{"formula": "Zr2CN", "sg": "R-3m", "case": "(11-20) surface, 4.9 Å film", "xc": "GGA-PBEsol", "surface energy σ [J/m2]": 3.35}
{"formula": "tetragonal SiS2(110) surface", "sg": "I-42d", "case": "t_film = 8.0 Å", "xc": "PET-OMAD-S (machine-learned potential)", "surface energy σ [J/m2]": 0.67}
{"formula": "orthorhombic W7Ti(010) surface", "sg": "Cmmm", "case": "t_film = 4.5 Å", "xc": "GGA-PBEsol", "surface energy σ [J/m2]": 3.31}
{"formula": "orthorhombic InScYN3(010) surface", "sg": "Imm2", "case": "t_film = 7.0 Å", "xc": "GGA-PBEsol", "surface energy σ [J/m2]": 1.06}
{"formula": "rutile SnO2(100) surface", "sg": "P42/mnm", "case": "t_film = 9.5 Å", "xc": "GGA-PBEsol", "surface energy σ [J/m2]": 1.29}
{"formula": "rock-salt HfN(001) surface", "sg": "Fm-3m", "case": "t_film = 9.1 Å", "xc": "GGA-PBEsol", "remark": "doubtful: it includes the strain energy of another functional's geometry", "surface energy σ [J/m2]": 1.95}
{"formula": "trigonal MoW2(10-10) surface", "sg": "P-3m1", "case": "t_film = 11.5 Å", "xc": "LDA", "surface energy σ [J/m2]": 3.76}
{"formula": "L1₁-ordered CuPt(11-20) surface", "case": "t_film = 5.4 Å", "xc": "MACE-MPA-0 (machine-learned potential)", "surface energy σ [J/m2]": 1.82}
{"formula": "NiCu2Al", "sg": "R-3m", "case": "(11-20) surface, 6.5 Å film", "xc": "GGA-PBEsol", "surface energy σ [J/m2]": 1.58}
{"formula": "vacancy-ordered double perovskite SnCs2Cl6(111) surface", "case": "t_film = 18.6 Å", "xc": "GGA-PBE", "surface energy σ [J/m2]": 0.06}
{"formula": "trigonal ordered Ga0.5Al0.5P(11-20) surface", "sg": "P3m1", "case": "t_film = 9.7 Å", "xc": "r²SCAN", "remark": "doubtful: it includes the strain energy of another functional's geometry", "surface energy σ [J/m2]": 0.87}
{"formula": "WC-type VN(11-20) surface", "case": "t_film = 8.2 Å", "xc": "GGA-PBE", "surface energy σ [J/m2]": 3.21}
{"formula": "Ta2TiC3", "sg": "C2/m", "case": "(100) surface, 13.2 Å film", "xc": "PET-OMat-S (machine-learned potential)", "surface energy σ [J/m2]": 1.42}
{"formula": "orthorhombic TiNbO4(010) surface", "sg": "Cmmm", "case": "t_film = 6.8 Å", "xc": "MACE-MPA-0 (machine-learned potential)", "surface energy σ [J/m2]": 0.43}
{"formula": "trigonal ordered Ga0.75Al0.25As(11-20) surface", "sg": "P3m1", "case": "t_film = 8.0 Å", "xc": "GGA-PBEsol", "surface energy σ [J/m2]": 0.62}
{"formula": "hexagonal TiSiC2(10-10) surface", "sg": "P63mc", "case": "t_film = 5.6 Å", "xc": "LDA", "remark": "doubtful: it includes the strain energy of another functional's geometry", "surface energy σ [J/m2]": 2.22}
{"formula": "PtO", "sg": "P42/mmc", "case": "(101) surface, 5.3 Å film", "xc": "GGA-PBEsol", "surface energy σ [J/m2]": 0.87}
{"formula": "beta-Ga2O3", "sg": "C2/m", "case": "(100) surface, 17.9 Å film", "xc": "GGA-PBEsol", "surface energy σ [J/m2]": 0.59}
{"formula": "trigonal Sn2GeSeTe2(11-20) surface", "sg": "P3m1", "case": "t_film = 8.7 Å", "xc": "GGA-PBEsol", "remark": "doubtful: it includes the strain energy of another functional's geometry", "surface energy σ [J/m2]": 0.31}
{"formula": "orthorhombic La4N2S3(100) surface", "sg": "Pnnm", "case": "t_film = 13.6 Å", "xc": "LDA", "remark": "doubtful: it includes the strain energy of another functional's geometry", "surface energy σ [J/m2]": 1.25}
{"formula": "trigonal ordered Cd0.5Zn0.5O(11-20) surface", "sg": "P3m1", "case": "t_film = 6.9 Å", "xc": "PET-MAD-S 1.6+D3(BJ) (machine-learned potential)", "surface energy σ [J/m2]": 1.01}
{"formula": "InN(10-10) surface", "case": "t_film = 9.3 Å", "xc": "GGA-PBEsol", "surface energy σ [J/m2]": 1.34}
{"formula": "orthorhombic MoW2Si6(001) surface", "sg": "C222", "case": "t_film = 13.2 Å", "xc": "MACE-MPA-0+D3(BJ) (machine-learned potential)", "surface energy σ [J/m2]": 2.59}
{"formula": "hexagonal PdFe(10-10) surface", "sg": "P63/mmc", "case": "t_film = 4.6 Å", "xc": "GGA-PBEsol", "surface energy σ [J/m2]": 1.78}
{"formula": "Ni2B", "sg": "I4/mcm", "case": "(101) surface, 4.9 Å film", "xc": "PBE+rVV10L", "remark": "doubtful: it includes the strain energy of another functional's geometry", "surface energy σ [J/m2]": 2.58}
{"formula": "In2GaP3", "sg": "Imm2", "case": "(100) surface, 8.0 Å film", "xc": "PBE+D3(BJ)", "remark": "doubtful: it includes the strain energy of another functional's geometry", "surface energy σ [J/m2]": 0.88}
{"formula": "monoclinic NiPtRu2(010) surface", "sg": "C2/m", "case": "t_film = 6.7 Å", "xc": "r²SCAN+rVV10", "remark": "doubtful: it includes the strain energy of another functional's geometry", "surface energy σ [J/m2]": 2.98}
{"formula": "orthorhombic Ta2O5(010) surface", "sg": "Pmmn", "case": "t_film = 6.5 Å", "xc": "vdW-DF", "remark": "doubtful: it includes the strain energy of another functional's geometry", "surface energy σ [J/m2]": 0.65}
{"formula": "C54 TiGe2(001) surface", "case": "t_film = 11.0 Å", "xc": "revPBE", "remark": "doubtful: it includes the strain energy of another functional's geometry", "surface energy σ [J/m2]": 1.37}
{"formula": "NiSb2", "sg": "Pnnm", "case": "(010) surface, 9.4 Å film", "xc": "r²SCAN", "surface energy σ [J/m2]": 0.81}
{"formula": "tetragonal NiZr2(101) surface", "sg": "I4/mcm", "case": "t_film = 4.0 Å", "xc": "GGA-PBE", "remark": "doubtful: it includes the strain energy of another functional's geometry", "surface energy σ [J/m2]": 1.90}
{"formula": "FeSi-type RhGe(001) surface", "case": "t_film = 7.3 Å", "xc": "GGA-PBE", "remark": "doubtful: it includes the strain energy of another functional's geometry", "surface energy σ [J/m2]": 1.05}